* N dangling bond (backed by two Si) with added H near the interface of SiO2 on Si3N4 (model 2), 2.9 Å into the a-Si₃N₄ from interface 2: DFT (r2SCAN) (remark: one site in one model; shallow levels aren't counted; a lower structure may be missing) equilibrium charge state over the entire bandgap of amorphous Si₃N₄ 0.00 e